DFT results

Compound & Space group & System & Functional & Result \\
\hline
ZnSiN2 & P3m1 & - & DFT-PBEsol & electron effective mass 0.26 m₀ \\
hexagonal intermetallic EuCo2Al9 & P6/mmm & under 5 GPa & DFT-PBE & relative volume variation -5.104 % \\